amorphous SiO2 with 4.1 F/nm², ligand transfer F* + Ga(NMe2)3 → NMe2* + GaF(NMe2)2, which hands NMe2 to a top Si atom (originally bonded to 3 O and 1 F), lateral cell area of 1.45 nm² by ωB97M-V//r²SCAN+rVV10 (remark: r2SCAN+rVV10 missed its lab check on barriers; a lower path may exist; one patch of a glass that a learned potential made; the saddle may be that of another motion; the surface is metastable, as it has a lower form) -> activation barrier (from the adsorbed state) 0.67 eV, transition-state energy (relative to the separated reactants) -0.27 eV, reverse barrier (from the adsorbed state) 1.03 eV